Relaxed structures from a DFT study of these cases:
- a 2-atom Ti cluster on bare NiSi(010), in the setting Pnma, whose b is the shortest axis
- a single Ti adatom on bare NiSi(010), in the setting Pnma, whose b is the shortest axis
- a 3-atom Ti cluster on bare NiSi(010), in the setting Pnma, whose b is the shortest axis

They can include metastable forms and reference structures, such as a clean host or a free molecule. Learned potentials proposed many of the starting structures, and made any amorphous part.

A slab (Ni40Si40Ti), relaxed in r2SCAN+rVV10 with the first 32 atoms held:
81
Lattice="10.1792 0 0 0 11.0949 0 0 0 25.1" pbc="T T F"
Si 4.181 0.468 2
Si 9.271 0.468 2
Si 1.636 2.305 2
Si 6.726 2.305 2
Ni 5.048 3.819 2
Ni 10.138 3.819 2
Ni 2.504 4.502 2
Ni 7.593 4.502 2
Si 4.181 6.016 2
Si 9.271 6.016 2
Si 1.636 7.853 2
Si 6.726 7.853 2
Ni 5.048 9.367 2
Ni 10.138 9.367 2
Ni 2.504 10.049 2
Ni 7.593 10.049 2
Ni 2.586 1.046 3.674
Ni 7.676 1.046 3.674
Ni 0.041 1.728 3.674
Ni 5.131 1.728 3.674
Si 3.453 3.242 3.674
Si 8.543 3.242 3.674
Si 0.908 5.079 3.674
Si 5.998 5.079 3.674
Ni 2.586 6.593 3.674
Ni 7.676 6.593 3.674
Ni 0.041 7.276 3.674
Ni 5.131 7.276 3.674
Si 3.453 8.79 3.674
Si 8.543 8.79 3.674
Si 0.908 10.627 3.674
Si 5.998 10.627 3.674
Si 4.178 0.411 5.295
Si 9.261 0.469 5.347
Si 1.608 2.34 5.296
Si 6.735 2.326 5.347
Ni 10.121 3.834 5.34
Ni 2.488 4.537 5.312
Si 9.249 6.025 5.342
Ni 10.126 9.353 5.333
Ni 2.489 10.016 5.347
Ni 7.588 10.044 5.345
Ni 5.061 3.853 5.376
Ni 7.576 4.52 5.351
Si 4.18 6.041 5.368
Si 1.643 7.83 5.36
Si 6.716 7.82 5.376
Ni 5.038 9.341 5.383
Ni 2.563 1.036 6.88
Ni 5.074 1.744 6.883
Si 3.404 3.233 6.912
Ni 7.739 1.103 7.014
Ni 0.088 1.695 7.016
Si 8.574 3.235 6.973
Si 0.912 5.057 7.047
Ni 0.033 7.262 7.006
Si 8.548 8.777 7.015
Si 0.877 10.637 6.983
Si 6.017 10.727 6.952
Si 6.025 5.049 7.146
Ni 2.582 6.61 7.094
Ni 7.684 6.606 7.087
Ni 5.113 7.272 7.084
Si 3.441 8.788 7.091
Ni 2.48 4.418 8.535
Ni 5.022 9.562 8.534
Ni 2.409 10.103 8.54
Ni 7.569 10.066 8.536
Ni 10.148 3.705 8.609
Ni 7.688 4.48 8.58
Si 4.233 5.759 8.629
Si 6.681 8.012 8.612
Ni 10.063 9.449 8.56
Si 1.874 2.282 8.716
Si 9.4 5.917 8.67
Si 1.575 7.957 8.68
Si 9.257 0.513 8.787
Si 3.918 0.674 8.833
Ni 6.097 0.831 8.949
Ti 5.117 3.314 8.86
Si 7.669 2.371 9.223

A slab (Ni40Si40Ti), relaxed in RPBE with the first 32 atoms held:
81
Lattice="10.1792 0 0 0 11.0949 0 0 0 25.1" pbc="T T F"
Si 4.181 0.468 2
Si 9.271 0.468 2
Si 1.636 2.305 2
Si 6.726 2.305 2
Ni 5.048 3.819 2
Ni 10.138 3.819 2
Ni 2.504 4.502 2
Ni 7.593 4.502 2
Si 4.181 6.016 2
Si 9.271 6.016 2
Si 1.636 7.853 2
Si 6.726 7.853 2
Ni 5.048 9.367 2
Ni 10.138 9.367 2
Ni 2.504 10.049 2
Ni 7.593 10.049 2
Ni 2.586 1.046 3.674
Ni 7.676 1.046 3.674
Ni 0.041 1.728 3.674
Ni 5.131 1.728 3.674
Si 3.453 3.242 3.674
Si 8.543 3.242 3.674
Si 0.908 5.079 3.674
Si 5.998 5.079 3.674
Ni 2.586 6.593 3.674
Ni 7.676 6.593 3.674
Ni 0.041 7.276 3.674
Ni 5.131 7.276 3.674
Si 3.453 8.79 3.674
Si 8.543 8.79 3.674
Si 0.908 10.627 3.674
Si 5.998 10.627 3.674
Si 4.192 0.461 5.396
Si 9.268 0.509 5.44
Si 1.621 2.29 5.396
Si 6.742 2.275 5.428
Ni 5.055 3.841 5.432
Ni 10.114 3.822 5.409
Ni 2.48 4.525 5.388
Ni 7.569 4.508 5.409
Si 9.255 6.045 5.4
Si 4.184 6.062 5.44
Si 1.661 7.811 5.431
Si 6.728 7.805 5.449
Ni 5.036 9.352 5.442
Ni 10.122 9.359 5.389
Ni 2.489 10.029 5.41
Ni 7.58 10.057 5.409
Ni 2.579 1.023 7.068
Ni 5.106 1.751 7.075
Si 3.41 3.284 7.079
Si 8.574 3.314 7.135
Ni 0.053 7.266 7.093
Si 8.542 8.817 7.139
Si 0.89 10.556 7.14
Si 6.03 10.665 7.135
Ni 7.746 1.122 7.192
Ni 0.093 1.683 7.187
Si 0.893 5.009 7.179
Ni 2.595 6.606 7.218
Ni 7.713 6.602 7.185
Ni 5.129 7.284 7.194
Si 3.431 8.832 7.217
Si 6.028 5.009 7.26
Ni 2.475 4.472 8.769
Ni 7.688 4.585 8.829
Si 4.302 5.811 8.837
Ni 10.065 9.38 8.795
Ni 5.018 9.519 8.781
Ni 2.388 10.036 8.816
Ni 7.569 10.007 8.796
Si 1.903 2.282 8.947
Ni 10.123 3.683 8.877
Si 9.5 6.016 8.92
Si 1.571 7.801 8.948
Si 6.708 7.879 8.865
Si 9.29 0.492 8.998
Si 3.908 0.657 9.095
Ti 5.098 3.324 9.096
Ni 6.125 0.846 9.198
Si 7.715 2.43 9.429

A slab (Ni40Si40Ti2), relaxed in r2SCAN+rVV10 with the first 32 atoms held:
82
Lattice="10.1792 0 0 0 11.0949 0 0 0 25.1" pbc="T T F"
Si 4.181 0.468 2
Si 9.271 0.468 2
Si 1.636 2.305 2
Si 6.726 2.305 2
Ni 5.048 3.819 2
Ni 10.138 3.819 2
Ni 2.504 4.502 2
Ni 7.593 4.502 2
Si 4.181 6.016 2
Si 9.271 6.016 2
Si 1.636 7.853 2
Si 6.726 7.853 2
Ni 5.048 9.367 2
Ni 10.138 9.367 2
Ni 2.504 10.049 2
Ni 7.593 10.049 2
Ni 2.586 1.046 3.674
Ni 7.676 1.046 3.674
Ni 0.041 1.728 3.674
Ni 5.131 1.728 3.674
Si 3.453 3.242 3.674
Si 8.543 3.242 3.674
Si 0.908 5.079 3.674
Si 5.998 5.079 3.674
Ni 2.586 6.593 3.674
Ni 7.676 6.593 3.674
Ni 0.041 7.276 3.674
Ni 5.131 7.276 3.674
Si 3.453 8.79 3.674
Si 8.543 8.79 3.674
Si 0.908 10.627 3.674
Si 5.998 10.627 3.674
Si 9.293 0.406 5.276
Si 1.647 2.321 5.335
Si 6.735 2.354 5.325
Ni 5.02 3.829 5.318
Ni 10.129 3.823 5.308
Ni 2.467 4.538 5.327
Ni 7.58 4.514 5.345
Si 6.672 7.841 5.335
Si 4.129 0.485 5.361
Si 4.156 6.044 5.389
Si 9.28 6.037 5.363
Si 1.622 7.778 5.403
Ni 10.152 9.33 5.357
Ni 5.032 9.372 5.384
Ni 2.503 10.004 5.396
Ni 7.589 10.022 5.368
Ni 7.758 1.109 6.894
Ni 0.04 1.716 6.881
Ni 5.131 1.815 6.947
Ni 7.632 6.575 6.897
Si 3.421 3.302 6.962
Si 8.593 3.335 7.01
Si 6.011 4.939 7.011
Si 8.568 8.65 6.991
Si 0.907 10.705 6.996
Si 5.987 10.79 6.952
Ni 2.562 1.153 7.088
Si 0.766 4.954 7.094
Ni 2.556 6.574 7.146
Ni 0.078 7.184 7.109
Ni 5.116 7.226 7.125
Si 3.468 8.739 7.099
Ni 8.932 5.162 8.43
Ni 7.596 10.082 8.396
Ni 5.079 9.546 8.507
Ni 10.076 9.452 8.461
Ni 2.512 10.155 8.495
Si 1.395 2.494 8.631
Ni 2.413 4.476 8.603
Si 6.792 7.982 8.623
Si 1.635 8.089 8.744
Si 9.268 0.429 8.782
Si 4.197 0.614 8.79
Si 4.141 5.83 8.755
Ni 9.216 2.609 9.006
Ni 6.334 5.798 8.991
Ti 6.71 1.328 9.076
Ti 4.806 3.334 9.122
Si 0.734 5.972 9.31
Si 7.332 3.823 9.46

A slab (Ni40Si40Ti2), relaxed in RPBE with the first 32 atoms held:
82
Lattice="10.1792 0 0 0 11.0949 0 0 0 25.1" pbc="T T F"
Si 4.181 0.468 2
Si 9.271 0.468 2
Si 1.636 2.305 2
Si 6.726 2.305 2
Ni 5.048 3.819 2
Ni 10.138 3.819 2
Ni 2.504 4.502 2
Ni 7.593 4.502 2
Si 4.181 6.016 2
Si 9.271 6.016 2
Si 1.636 7.853 2
Si 6.726 7.853 2
Ni 5.048 9.367 2
Ni 10.138 9.367 2
Ni 2.504 10.049 2
Ni 7.593 10.049 2
Ni 2.586 1.046 3.674
Ni 7.676 1.046 3.674
Ni 0.041 1.728 3.674
Ni 5.131 1.728 3.674
Si 3.453 3.242 3.674
Si 8.543 3.242 3.674
Si 0.908 5.079 3.674
Si 5.998 5.079 3.674
Ni 2.586 6.593 3.674
Ni 7.676 6.593 3.674
Ni 0.041 7.276 3.674
Ni 5.131 7.276 3.674
Si 3.453 8.79 3.674
Si 8.543 8.79 3.674
Si 0.908 10.627 3.674
Si 5.998 10.627 3.674
Si 9.312 0.442 5.355
Si 4.2 0.479 5.399
Si 1.635 2.337 5.358
Si 6.727 2.337 5.377
Ni 10.095 3.84 5.391
Ni 5.007 3.854 5.404
Ni 7.561 4.521 5.442
Ni 2.46 4.554 5.424
Si 6.686 7.804 5.418
Ni 10.139 9.316 5.403
Ni 5.033 9.357 5.445
Ni 2.506 9.996 5.432
Ni 7.589 10.023 5.406
Si 4.158 6.105 5.497
Si 9.272 6.088 5.461
Si 1.632 7.744 5.487
Ni 2.611 1.071 6.992
Ni 7.766 1.111 6.984
Ni 0.08 1.726 7.011
Ni 5.16 1.806 7.101
Si 3.4 3.289 7.117
Ni 7.636 6.619 7.078
Si 0.902 10.644 7.081
Si 6.022 10.728 7.09
Si 8.557 3.336 7.236
Si 0.741 4.933 7.239
Si 6.006 4.922 7.193
Si 8.576 8.756 7.153
Ni 2.551 6.602 7.331
Ni 0.077 7.23 7.268
Ni 5.1 7.273 7.299
Si 3.466 8.872 7.267
Ni 8.999 5.271 8.644
Ni 10.085 9.536 8.729
Ni 7.638 10.169 8.678
Ni 2.322 4.358 8.847
Si 6.797 8.057 8.839
Ni 5.056 9.662 8.792
Ni 2.465 10.313 8.778
Si 1.825 2.078 8.939
Si 9.356 0.603 8.969
Si 4.075 5.817 8.964
Si 1.675 8.158 8.96
Si 4.171 0.764 9.065
Ti 6.772 1.418 9.223
Ni 6.324 5.853 9.212
Ni 9.738 2.852 9.253
Ti 4.891 3.397 9.318
Si 0.824 6.023 9.522
Si 7.467 3.878 9.628
